Simulation summary

- Ca₂Eu₂As₂O [#35], periodic 2/2 multilayer: PBEsol+U maximum atom-resolved spin moment 6.746 μB
- MoNi₃Pd₄ [#115]: HSE06 calculated bandgap 0.00 eV
- LaNi [#194]: PBEsol+DMFT long-time d-shell moment in the paramagnet (maximum over sites) 0.036 μB, largest instantaneous d-shell moment m_inst 1.016 μB, quasiparticle mass enhancement 1.108
- CoNiCu₂ [#44]: PBEsol unit cell dimension a 2.456 Å, b-axis lattice constant 8.269 Å, lattice constant c 4.281 Å, crystal density 9.348 g/cm³, average nearest-neighbor distance 2.456 Å, avg. distance from Cu to its 12 NNs 2.487 Å